Calculations on substitutional silicon on the boron site in Ca3B2N4 (Pnnm) (lattice site 8h, frac. coords 0.24 0.0 0.26, in the growth limit where the defect forms most readily) with r2SCAN with HSE06 band edges (remark: further charges may be stable) yield a formation energy (charge +1, Fermi level at VBM) of 0.17 eV and a formation energy (charge -1, Fermi level at VBM) of 4.85 eV.
Calculations on a missing sulfur atom in CsDyS4 (P4/nbm) (in the growth regime where the defect forms most readily) with r2SCAN+rVV10 with HSE06 band edges yield a formation energy (charge 0, Fermi level at VBM) of 1.23 eV, a formation energy (charge -1, Fermi level at VBM) of 2.77 eV and a formation energy (charge -2, Fermi level at VBM) of 4.35 eV.